Computed values

According to r2SCAN + a wind-force scattering model, the jump of one host Zr atom into a neighboring Zr vacancy in ZrAl (Cmcm) (4.27 Å jump with fractional vector 0, 0, 1) (remark: this method missed its lab check; may depend on the cell's size; its sign is often wrong in transition metals) has an electron-wind coefficient K, the wind's effective charge times the resistivity (negative if pushed along the electron flow) (current along the jump) of -372 μΩ cm.
According to PBEsol + a wind-force scattering model, the jump of one host Al atom into a neighboring Al vacancy in Al3Ni (Pnma) (2.72 Å jump with fractional vector -0.34, 0.11, 0.27, from the 8d Al site to an equivalent one) (remark: the same calculation in r2SCAN missed its lab check; its sign is often wrong in transition metals) has an electron-wind coefficient K, the wind's effective charge times the resistivity (negative if pushed along the electron flow) (current along the jump) of -109 μΩ cm.
According to RPBE + a wind-force scattering model, the migration of a substitutional Ta impurity atom into a neighboring V_Rh in Rh (Fm-3m) (jump distance 2.69 Å, fractional displacement (0, 0.5, 0.5)) (remark: the same calculation in r2SCAN missed its lab check; its sign is often wrong in transition metals) has an electron-wind coefficient K, the wind's effective charge times the resistivity (negative if pushed along the electron flow) (current along the jump) of 100 μΩ cm.
At the PBEsol + a wind-force scattering model level, the migration of a substitutional Ge impurity atom into a neighboring V_Au in Au (Fm-3m) (jump distance 2.92 Å, fractional displacement (0, 0.5, 0.5)) (remark: the same calculation in r2SCAN missed its lab check) shows an electron-wind coefficient K, the wind's effective charge times the resistivity (negative if pushed along the electron flow) (current along the jump) of -353 μΩ cm.